Calculated properties

Task: estimate the Boltzmann equation in r2SCAN, with Mo's mass set to 40 result for Mo3Al4Mn2BeMgO16 (space group P3m1) (temperature: 300, mass of: Mo, mass: 40.0) (remark: without scattering by spins).
Answer: average lattice thermal conductivity at 300 K (BTE, r2SCAN) with the atomic mass of one element changed 11.94 W/m·K, lattice thermal conductivity along the most conductive direction at 300 K (BTE, r2SCAN, atomic mass of one element changed) 13.19 W/m·K, smallest principal component of the lattice thermal conductivity tensor at 300 K from the Boltzmann transport equation with r²SCAN and a modified mass for one element 9.43 W/m·K, r2SCAN-BTE phonon thermal conductivity anisotropy factor (highest/lowest direction) at 300 K after changing the atomic mass of one element 1.40, mean phonon thermal conductivity of the isotopically pure crystal at 300 K from the Boltzmann transport equation in r2SCAN, with the mass of one element altered 12.00 W/m·K and a-axis lattice thermal conductivity κ_lat at 300 K with mass substitution on one element (r2SCAN, phonon BTE) 13.19 W/m·K

Q: What does Boltzmann equation in r2SCAN+rVV10, with Tl's mass set to 114.8 give for CdTlKSe3 (space group Cc) (temperature: 300, mass of: Tl, mass: 114.8)?
A: The average lattice thermal conductivity at 300 K (BTE, r2SCAN) with the atomic mass of one element changed is 0.54 W/m·K, the lattice thermal conductivity along the most conductive direction at 300 K (BTE, r2SCAN, atomic mass of one element changed) is 0.65 W/m·K, the smallest principal component of the lattice thermal conductivity tensor at 300 K from the Boltzmann transport equation with r²SCAN and a modified mass for one element is 0.31 W/m·K, the r2SCAN-BTE phonon thermal conductivity anisotropy factor (highest/lowest direction) at 300 K after changing the atomic mass of one element is 2.07, the mean phonon thermal conductivity of the isotopically pure crystal at 300 K from the Boltzmann transport equation in r2SCAN, with the mass of one element altered is 0.54 W/m·K and the r²SCAN BTE mode-averaged phonon linewidth normalized by frequency at 300 K with mass substitution on one element is 3.72 %.

Q: What does Boltzmann equation in r2SCAN, with Co's mass set to 55.9 give for CoZnS2 (space group P-4m2) (temperature: 300, mass of: Co, mass: 55.9) (remark: without scattering by spins)?
A: The average lattice thermal conductivity at 300 K (BTE, r2SCAN) with the atomic mass of one element changed is 41.59 W/m·K, the lattice thermal conductivity along the most conductive direction at 300 K (BTE, r2SCAN, atomic mass of one element changed) is 43.08 W/m·K, the smallest principal component of the lattice thermal conductivity tensor at 300 K from the Boltzmann transport equation with r²SCAN and a modified mass for one element is 38.62 W/m·K, the r2SCAN-BTE phonon thermal conductivity anisotropy factor (highest/lowest direction) at 300 K after changing the atomic mass of one element is 1.12, the mean phonon thermal conductivity of the isotopically pure crystal at 300 K from the Boltzmann transport equation in r2SCAN, with the mass of one element altered is 45.11 W/m·K and the a-axis lattice thermal conductivity κ_lat at 300 K with mass substitution on one element (r2SCAN, phonon BTE) is 43.08 W/m·K.

Task: estimate the Boltzmann equation in r2SCAN, with Mg's mass set to 65 result for Bi2Mg2Ba (space group P-3m1) (temperature: 300, mass of: Mg, mass: 65.0).
Answer: average lattice thermal conductivity at 300 K (BTE, r2SCAN) with the atomic mass of one element changed 3.44 W/m·K, lattice thermal conductivity along the most conductive direction at 300 K (BTE, r2SCAN, atomic mass of one element changed) 3.55 W/m·K, smallest principal component of the lattice thermal conductivity tensor at 300 K from the Boltzmann transport equation with r²SCAN and a modified mass for one element 3.22 W/m·K, r2SCAN-BTE phonon thermal conductivity anisotropy factor (highest/lowest direction) at 300 K after changing the atomic mass of one element 1.10, mean phonon thermal conductivity of the isotopically pure crystal at 300 K from the Boltzmann transport equation in r2SCAN, with the mass of one element altered 3.47 W/m·K and r²SCAN BTE mode-averaged phonon linewidth normalized by frequency at 300 K with mass substitution on one element 1.10 %

Task: estimate the Boltzmann equation in r2SCAN, with Tl's mass set to 39.1 result for Tl2Sr2Pb2Mg3Ge4S16 (space group I-42d) (temperature: 300, mass of: Tl, mass: 39.1).
Answer: average lattice thermal conductivity at 300 K (BTE, r2SCAN) with the atomic mass of one element changed 0.54 W/m·K, lattice thermal conductivity along the most conductive direction at 300 K (BTE, r2SCAN, atomic mass of one element changed) 0.55 W/m·K, smallest principal component of the lattice thermal conductivity tensor at 300 K from the Boltzmann transport equation with r²SCAN and a modified mass for one element 0.50 W/m·K, r2SCAN-BTE phonon thermal conductivity anisotropy factor (highest/lowest direction) at 300 K after changing the atomic mass of one element 1.10, mean phonon thermal conductivity of the isotopically pure crystal at 300 K from the Boltzmann transport equation in r2SCAN, with the mass of one element altered 0.54 W/m·K and r²SCAN BTE mode-averaged phonon linewidth normalized by frequency at 300 K with mass substitution on one element 4.39 %

Q: What does Boltzmann equation in r2SCAN+rVV10, with Al's mass set to 69.7 give for Al2PtTe4 (space group I4/m) (temperature: 300, mass of: Al, mass: 69.7) (remark: relaxed again to a volume 9% larger than its try's)?
A: The average lattice thermal conductivity at 300 K (BTE, r2SCAN) with the atomic mass of one element changed is 6.42 W/m·K, the lattice thermal conductivity along the most conductive direction at 300 K (BTE, r2SCAN, atomic mass of one element changed) is 6.53 W/m·K, the smallest principal component of the lattice thermal conductivity tensor at 300 K from the Boltzmann transport equation with r²SCAN and a modified mass for one element is 6.20 W/m·K, the r2SCAN-BTE phonon thermal conductivity anisotropy factor (highest/lowest direction) at 300 K after changing the atomic mass of one element is 1.05, the mean phonon thermal conductivity of the isotopically pure crystal at 300 K from the Boltzmann transport equation in r2SCAN, with the mass of one element altered is 6.50 W/m·K and the r²SCAN BTE mode-averaged phonon linewidth normalized by frequency at 300 K with mass substitution on one element is 0.80 %.

Task: estimate the Boltzmann equation in r2SCAN, with Sr's mass set to 152 result for CaSrB12O8N8 (space group C2) (temperature: 300, mass of: Sr, mass: 152.0).
Answer: average lattice thermal conductivity at 300 K (BTE, r2SCAN) with the atomic mass of one element changed 7.93 W/m·K, lattice thermal conductivity along the most conductive direction at 300 K (BTE, r2SCAN, atomic mass of one element changed) 17.02 W/m·K, smallest principal component of the lattice thermal conductivity tensor at 300 K from the Boltzmann transport equation with r²SCAN and a modified mass for one element 2.13 W/m·K, r2SCAN-BTE phonon thermal conductivity anisotropy factor (highest/lowest direction) at 300 K after changing the atomic mass of one element 8.01, mean phonon thermal conductivity of the isotopically pure crystal at 300 K from the Boltzmann transport equation in r2SCAN, with the mass of one element altered 10.18 W/m·K and r²SCAN BTE mode-averaged phonon linewidth normalized by frequency at 300 K with mass substitution on one element 1.73 %

Task: estimate the Boltzmann equation in r2SCAN+rVV10, with Bi's mass set to 121.8 result for BiAl2Sb (space group R3m) (temperature: 300, mass of: Bi, mass: 121.8).
Answer: average lattice thermal conductivity at 300 K (BTE, r2SCAN) with the atomic mass of one element changed 36.08 W/m·K, lattice thermal conductivity along the most conductive direction at 300 K (BTE, r2SCAN, atomic mass of one element changed) 36.90 W/m·K, smallest principal component of the lattice thermal conductivity tensor at 300 K from the Boltzmann transport equation with r²SCAN and a modified mass for one element 34.43 W/m·K, r2SCAN-BTE phonon thermal conductivity anisotropy factor (highest/lowest direction) at 300 K after changing the atomic mass of one element 1.07, mean phonon thermal conductivity of the isotopically pure crystal at 300 K from the Boltzmann transport equation in r2SCAN, with the mass of one element altered 36.53 W/m·K and r²SCAN BTE mode-averaged phonon linewidth normalized by frequency at 300 K with mass substitution on one element 0.24 %